Simulation summary

Calculations on a 2D sheet of SnCuO$_{2}$ (space group P4mm) (2 layers) with PBE+D3 (remark: doubtful) yield a density of states within about 0.2 eV of the Fermi level of 0.279 states/eV per atom.